Calculated properties

Ce₂CuAs₄ (I-4m2, tetragonal) by PBE => magnetic moment per atom 0.0 μB/atom
Na2PbF4 (Fd-3m) by r2SCAN => magnetic moment per atom 0.0 μB/atom